## potassium tantalum oxide (KTaO$_{3}$) (Pnma), at p = 3 GPa
HSE results
calculated density: 6.061 g cm⁻³
average nearest-neighbor distance ⟨d$_{NN}$⟩: 2.050 angstrom
average of the 4 shortest interatomic distances from the K site: 2.504 angstrom
observed: KTaO3 (perovskite, Pm-3m) at ambient pressure: density 6.97 g/cm³

## BrI (F$\bar{4}$3m)
rev-vdW-DF2 results
calculated density: 3.465 g cm⁻³
average nearest-neighbor distance ⟨d$_{NN}$⟩: 3.181 angstrom
shortest I nearest-neighbor distance: 3.181 angstrom
observed: BrI (orthorhombic, Cmc21): density 4.416 g/cm³ (279 K)

## AsBi (C2/m)
GGA-PBEsol results
calculated density: 8.530 g cm⁻³
average nearest-neighbor distance ⟨d$_{NN}$⟩: 2.677 angstrom
unit-cell parameter a: 7.673 angstrom
cell parameter along the b axis: 4.158 angstrom
c-axis lattice parameter: 7.251 angstrom
conventional unit-cell parameter β: 107.1 degrees

## zirconium orthogermanate (ZrGeO$_{4}$) (Pmmm)
r²SCAN results
calculated density: 5.592 g cm⁻³
average nearest-neighbor distance ⟨d$_{NN}$⟩: 1.968 angstrom
unit-cell parameter a: 3.078 angstrom
cell parameter along the b axis: 6.603 angstrom
c-axis lattice parameter: 6.658 angstrom
average of the 6 shortest interatomic distances from the Ge site: 1.974 angstrom

## BeHgZn3Se5 (Imm2, orthorhombic)
GGA-PBEsol results
calculated density: 5.927 g cm⁻³
average nearest-neighbor distance ⟨d$_{NN}$⟩: 2.410 angstrom
unit-cell parameter a: 3.957 angstrom
cell parameter along the b axis: 3.957 angstrom
c-axis lattice parameter: 28.65 angstrom
average of the 4 shortest interatomic distances from the Se site: 2.447 angstrom

## Ca$_{2}$BiI (Imma)
r²SCAN results
calculated density: 4.910 g cm⁻³
average nearest-neighbor distance ⟨d$_{NN}$⟩: 3.180 angstrom
unit-cell parameter a: 9.249 angstrom
cell parameter along the b axis: 13.23 angstrom
c-axis lattice parameter: 9.200 angstrom

## BiCl$_{5}$ (P6$_{3}$/mmc)
HSE06+D3 results
calculated density: 3.149 g cm⁻³
average nearest-neighbor distance ⟨d$_{NN}$⟩: 2.412 angstrom
unit-cell parameter a: 7.628 angstrom
c-axis lattice parameter: 8.083 angstrom
average of the 5 shortest interatomic distances from the Bi site: 2.416 angstrom

## MoMnCoZn (F$\bar{4}$3m)
GGA-PBEsol results
calculated density: 9.431 g cm⁻³
average nearest-neighbor distance ⟨d$_{NN}$⟩: 2.506 angstrom
unit-cell parameter a: 5.787 angstrom
average of the 8 shortest interatomic distances from the Co site: 2.506 angstrom

## chromium(VI) fluoride (CrF$_{6}$) (R$\bar{3}$), (11$\bar{2}$0)-plane biaxial strain: +1.5%
r²SCAN+rVV10 results
calculated density: 3.298 g cm⁻³
average nearest-neighbor distance ⟨d$_{NN}$⟩: 1.739 angstrom
min. Cr–1NN distance: 1.739 angstrom
longest Cr–neighbour distance in the first coordination sphere: 1.739 angstrom
ε$_{⊥}$ (normal to the (11$\bar{2}$0) plane): -0.844 %

## KLaHf$_{2}$O$_{6}$ (Amm2)
GGA-PBEsol results
calculated density: 7.686 g cm⁻³
average nearest-neighbor distance ⟨d$_{NN}$⟩: 2.176 angstrom
unit-cell parameter a: 8.221 angstrom
cell parameter along the b axis: 5.746 angstrom
c-axis lattice parameter: 5.772 angstrom
average of the 6 shortest interatomic distances from the Hf site: 2.056 angstrom

## Rh$_{2}$ZnPtBi$_{8}$ (I4/mmm)
GGA-PBEsol results
calculated density: 11.63 g cm⁻³
average nearest-neighbor distance ⟨d$_{NN}$⟩: 2.894 angstrom
unit-cell parameter a: 6.734 angstrom
c-axis lattice parameter: 13.47 angstrom
average of the 8 shortest interatomic distances from the Pt site: 2.924 angstrom

## ordered Nb$_{2}$MoSi$_{1.5}$Ge$_{0.5}$ (Imma)
r²SCAN results
calculated density: 7.697 g cm⁻³
average nearest-neighbor distance ⟨d$_{NN}$⟩: 2.523 angstrom
unit-cell parameter a: 7.096 angstrom
cell parameter along the b axis: 9.367 angstrom
c-axis lattice parameter: 9.353 angstrom